DFT results

compound  symmetry  theory  remark  formation energy [eV per atom]
CH₈N₄O₄S  P1̄  r2SCAN+D4  doubtful: it includes the strain energy of another functional's geometry  -0.70